Q: What does r2SCAN-D4//PBE0-D3(BJ) give for the gas-phase reaction Zr(iBu)(NMe2)3 → ZrH(NMe2)3 + Me2C=CH2 (remark: not checked against measurements)?
A: The ΔrH(298 K) is 99.9 kJ mol⁻¹.